{"formula": "tetragonal HfZrGe2O8", "sg": "I-4, tetragonal", "xc": "PBE", "conduction-band effective mass [m_e]": 0.77}